{"formula": "orthorhombic Mg₃ZnO₄", "sg": "No. 65", "xc": "GGA-PBE", "formation energy per atom [eV per atom]": -2.23}
{"formula": "kotulskite (palladium monotelluride)", "xc": "LAK", "formation energy per atom [eV per atom]": -0.31, "measured": "formation enthalpy -37.7 kJ/mol (kotulskite, 298.15 K)"}